Simulation summary

1. CuRuBr6 (C2/m): r2SCAN+rVV10 density of states effective mass of holes 5.8 m₀, NV (300 K) 3.5e+20 cm⁻³, ΔE to next VB (same spin) 0.00 eV
2. GePH (Cmc21): r2SCAN+rVV10 density of states effective mass of holes 3.0 m₀, NV (300 K) 1.3e+20 cm⁻³, energy separation between the two highest valence bands 0.37 eV
3. SnF4 (Ccce): r2SCAN+rVV10 density of states effective mass of holes 12 m₀, NV (300 K) 1.1e+21 cm⁻³, energy separation between the two highest valence bands 0.00 eV
4. PbTe (Cmcm): r2SCAN+rVV10 density of states effective mass of holes 0.99 m₀, NV (300 K) 2.5e+19 cm⁻³, energy separation between the two highest valence bands 0.08 eV
5. ThS2Br2 (C2/m): r2SCAN+rVV10 density of states effective mass of holes 8.5 m₀, NV (300 K) 6.2e+20 cm⁻³, energy separation between the two highest valence bands 0.37 eV
6. C18H12N6O4Zn (C2): r2SCAN+rVV10 density of states effective mass of holes 5.9 m₀, NV (300 K) 3.6e+20 cm⁻³, energy separation between the two highest valence bands 0.02 eV
7. NaSb3O4Cl2 (Amm2): r²SCAN density of states effective mass of holes 2.1 m₀, NV (300 K) 7.7e+19 cm⁻³, energy separation between the two highest valence bands 0.54 eV
8. RuOClF (Imm2): r2SCAN+rVV10 density of states effective mass of holes 6.9 m₀, NV (300 K) 4.5e+20 cm⁻³, ΔE to next VB (same spin) 0.01 eV
9. ScVO2Br2 (Pmm2): r2SCAN+U+rVV10 density of states effective mass of holes 4.0 m₀, NV (300 K) 2e+20 cm⁻³, ΔE to next VB (same spin) 0.45 eV
10. IrWSe4 (Cm): r2SCAN+rVV10 density of states effective mass of holes 2.8 m₀, NV (300 K) 1.2e+20 cm⁻³, ΔE to next VB (same spin) 0.78 eV
11. C2H8Li2N10O3 (P-1): r2SCAN+rVV10 density of states effective mass of holes 15 m₀, NV (300 K) 1.5e+21 cm⁻³, energy separation between the two highest valence bands 0.07 eV
12. NiS2C2N2 (C2/m): r2SCAN+rVV10 density of states effective mass of holes 2.1 m₀, NV (300 K) 7.6e+19 cm⁻³, ΔE to next VB (same spin) 0.12 eV
13. AgTeF5 (Pnma): r2SCAN+rVV10 density of states effective mass of holes 19 m₀, NV (300 K) 2.1e+21 cm⁻³, energy separation between the two highest valence bands 0.00 eV
14. TlHBr (Immm): r2SCAN+rVV10 density of states effective mass of holes 1.7 m₀, NV (300 K) 5.5e+19 cm⁻³, energy separation between the two highest valence bands 0.23 eV
15. C10H8Hg2N6S4 (C2/c): r2SCAN+rVV10 density of states effective mass of holes 5.2 m₀, NV (300 K) 3e+20 cm⁻³, energy separation between the two highest valence bands 0.00 eV
16. CdPb2O2Br2 (C2/m): r2SCAN+rVV10 density of states effective mass of holes 1.2 m₀, NV (300 K) 3.2e+19 cm⁻³, energy separation between the two highest valence bands 0.69 eV
17. C4H12F10N2Th2 (P21/c): r2SCAN+rVV10 density of states effective mass of holes 9.8 m₀, NV (300 K) 7.7e+20 cm⁻³, energy separation between the two highest valence bands 0.00 eV
18. HgSb2F12 (P-1): r2SCAN+rVV10 density of states effective mass of holes 13 m₀, NV (300 K) 1.2e+21 cm⁻³, energy separation between the two highest valence bands 0.00 eV
19. WP4O13 (P-1): r2SCAN+rVV10 density of states effective mass of holes 9.7 m₀, NV (300 K) 7.6e+20 cm⁻³, energy separation between the two highest valence bands 0.00 eV
20. PtMn2Se6 (C2/m): r2SCAN+rVV10 density of states effective mass of holes 2.2 m₀, NV (300 K) 8e+19 cm⁻³, ΔE to next VB (same spin) 0.05 eV
21. Ca(N3)2·2H2O (P21/c): r2SCAN+rVV10 density of states effective mass of holes 6.8 m₀, NV (300 K) 4.4e+20 cm⁻³, energy separation between the two highest valence bands 0.00 eV
22. CrBiCl6 (C2): r2SCAN+U+rVV10 density of states effective mass of holes 8.2 m₀, NV (300 K) 5.9e+20 cm⁻³, ΔE to next VB (same spin) 0.07 eV
23. NpS2Br2 (C2/m): r2SCAN+rVV10 density of states effective mass of holes 9.5 m₀, NV (300 K) 7.4e+20 cm⁻³, ΔE to next VB (same spin) 0.03 eV
24. MgAg2P2S6 (C2/c): r2SCAN+rVV10 density of states effective mass of holes 2.3 m₀, NV (300 K) 9e+19 cm⁻³, energy separation between the two highest valence bands 0.00 eV